| formula | space group | system | method | remark | result |
|---|---|---|---|---|---|
| amorphous oxide with a metal composition of In:Ga:Zn = 5:1:3 | - | O atom (bonded to 3 In; 3.43 Å from the defect) at an O vacancy holding two H (charge +2; as one H on metal and a hydroxyl; the missing O was bonded to 2 In, 1 Ga and 1 Zn; nearest metals In at 2.2 Å, Zn at 2.2 Å, In at 2.3 Å, Ga at 2.3 Å and In at 3.4 Å) | r2SCAN | not checked against measurements; a learned potential made the glass; without the cell's charged background, about 0.2 eV higher per unit of positive charge; with the core hole its sign may differ | O 1s BE shift (initial state only) vs. mean O BE of the defect-free film 0.22 eV; initial-state O 1s core-level binding energy shift relative to the same atom in the defect-free structure 0.33 eV |
| SnO2 glass | - | one He atom, at one cell's bottleneck, in a ring of 4 Sn and 4 O atoms, centred 1.56 Å from the nearest atom of the undisturbed glass, closest contacts He to O 1.96 Å and He to O 1.98 Å | rev-vdW-DF2 on r2SCAN+rVV10 geometries | not checked against measurements; a learned potential made the glass | activation energy for permeation, from the gas phase to the top of the easiest path through the glass 1.91 eV; bottleneck energy of the easiest diffusion path through the glass, relative to the most stable site 1.43 eV |
| the reaction AlH3(N(CH3)3)* → AlH2(N(CH3)3)* + H* on Ru(0001) precovered with 9.8 O per nm² | - | 1.02 nm² cell | harmonic transition-state theory on rev-vdW-DF2 | this method missed its lab check on clean surfaces' barriers; it may split as it lands; the layer rearranges into a higher form than its reference, and a lower one may exist; may be too fast, as any rise to the separated fragments isn't counted | log10 of the forward rate constant in s⁻¹ at 200 °C 6.7; log10 of the forward rate constant in s⁻¹ at 300 °C 7.7; log10 of the forward rate constant in s⁻¹ at 400 °C 8.5 |
| tetragonal Al3 Ru2 | I4/mmm, No. 139 | randomly distributed Ru_Al substitutional defects, 3.0 per 100 lattice sites, or 5% of the Al sites, begun with parallel moments | PBEsol | relaxed without spin | r.m.s. atomic displacement √⟨u²⟩ relative to the lattice sites 0.05 angstrom; largest eigenvalue of the strain tensor relative to the volume-matched perfect crystal, in any cell, accurate to within 2 points 1.3 % |
| Pt(110)/ZrO2(100)/Pt(110) heterostructure in short circuit with ZrO2 in the P42/nmc phase | - | 8 cation planes thick, clamped to the polar phase's lattice, pseudocubic indices, fourfold axis in the plane along the polar phase's long axis, fcc Pt strained to fit the film, abrupt single-domain model | TASK on r2SCAN+rVV10 geometries | not checked against measurements; the electrode is strained by up to 5.3%; an electrode reconstructed | magnitude of the out-of-plane electric field in the film 0.4 MV/cm |
| gaseous MgCp2(NH3) | - | name: amminebis(cyclopentadienyl)magnesium | binary-encounter-Bethe (BEB) theory on Hartree-Fock orbitals with an ωB97M-V threshold | this method missed its lab check | peak total electron-impact ionisation cross-section 28.3 Å² |
| (2×1)-reconstructed Ge(100) surface with one Ge–OH and one Ge–H per dimer, all Ge–OH on the same side of the row | - | Ti atom (in C6H18N3Ti; bonded to 3 N, and to O of the surface) of the adsorbed product of the step O-H* + Ti(NMe2)4 → O-Ti(NMe2)3* + HNMe2, coverage 0.78 per nm² | r2SCAN on r2SCAN+rVV10 geometries | the product may have lower forms | initial-state Bader charge of Ti (no core hole) 2.08 e |
| amorphous In-Zn oxide (In:Zn = 1:2) | - | O atom (neighbours Zn at 1.96 Å (which has 4 O), Zn at 1.98 Å (4 O), In at 2.14 Å (5 O), In at 2.46 Å (5 O); 3.73 Å from the defect) at an O vacancy (charge +2; the missing O was bonded to 5 Zn; nearest metals Zn at 2.0 Å, Zn at 2.1 Å, Zn at 2.1 Å, Zn at 2.5 Å and Zn at 2.5 Å), 1 eV broadening, energy scale calibrated to ZnO's measured peak | r2SCAN with half a core hole | such values missed their lab check; a learned potential made the glass; includes a lasting rearrangement of the glass | oxygen K-edge photoabsorption onset (defined by σ reaching 0.25 Mb) 531.23 eV; centroid energy of the O K-edge absorption spectrum between 528 and 548 eV 538.26 eV; photon energy of the 1st of 2 absorption maxima at the oxygen K edge 533.4 eV; photon energy of O K-edge absorption peak 2 of 2 537.9 eV |
| monoclinic hafnium oxide | - | Cu interstitial next to S on the O site, charge -1, on the O site with 3 Hf at 2.04 to 2.14 Å | r2SCAN | such values missed their lab check | initial-state ΔBE(O 1s) vs. defect-free crystal (single atom at r = 2.6 Å from defect center) -0.06 eV; O 1s binding energy shift from the defect-free crystal in the initial-state approximation, for one atom 2.7 Å from the defect centre (lower value of 2 site types at this distance) -0.15 eV; O 1s BE shift vs. defect-free bulk in the initial-state approximation (single atom 2.7 Å from the defect centre, higher-valued of 2 environments at this distance) 0.48 eV; initial-state ΔBE(O 1s) vs. defect-free crystal (single atom at r = 2.9 Å from defect center) -0.16 eV; initial-state ΔBE(O 1s) vs. defect-free crystal (single atom at r = 3.0 Å from defect center) 0.03 eV; O 1s binding energy shift from the defect-free crystal in the initial-state approximation, for one atom 3.2 Å from the defect centre (lower value of 2 site types at this distance) -0.51 eV |
| clean Pd(111) | - | C atom (in C5O5W; bonded to O and W, and to Pd of the surface; one of 3 alike) of reacted W(CO)6 (split into C5O5W (on Pd) and CO (on Pd)), coverage 0.95 per nm² | PBEsol ΔSCF on r2SCAN+rVV10 geometries | its lab check passed, but had no case like this; other products may be lower | C 1s core-level binding energy (CLBE, Fermi-level reference, aligned to one measured peak) 285.55 eV |
| first transition state in the aqueous cleavage of the Si-C bond of Si(OH)F2-CH3 (a cluster model of a low-k organosilicate) by water (helped by ethylenediamine) | - | 3 further explicit waters, etchant at 1 mol/L, associative path; at this point: Si-O forms and 2 H transfers | ωB97M-V/SMD//B3LYP-D4 | - | WBI of the Si–C bond to the leaving group 0.80; IAO net charge q(Si) of the central atom 1.89 e; IAO partial charge of the leaving carbon atom -0.94 e; Wiberg bond index of the forming Si–O bond 0.23 |
| indium zinc oxide (amorphous, 2 In per 1 Zn) | - | In atom (neighbours O at 2.03, 2.06, 2.09 and 2.10 Å; nearest metal Zn at 2.94 Å; 3.07 Å from the defect) at interstitial H (charge +1; as a hydroxyl; nearest metals In at 2.6 Å, In at 2.7 Å, In at 3.0 Å, In at 3.1 Å and In at 3.1 Å) | r2SCAN | such values missed their lab check, which had only other elements; a learned potential made the glass; includes a lasting rearrangement of the glass | ¹¹⁵In quadrupolar coupling constant C_Q 220 MHz; η (EFG) 0.89 |